{"formula": "4H-carborundum", "sg": "P6₃mc", "case": "complex formed by S substituting for C and B substituting for C, 4H polytype, charge 0, spin 1/2, on the hexagonal site of C and the quasi-cubic site of C, about C1 symmetry, nucleus: C with 4 Si at 1.88 to 1.89 Å, 3.56 Å from the atom with the most spin", "xc": "PBEsol on HSE06 geometries", "remark": "probably depends on the cell's size", "A_iso(¹³C) [MHz]": 30.9, "anisotropic ¹³C HFC A_aniso (A∥ = A_iso + 2A_aniso) [MHz]": 0.12, "integrated spin magnetization in the atom's Voronoi volume [electrons]": 0.006}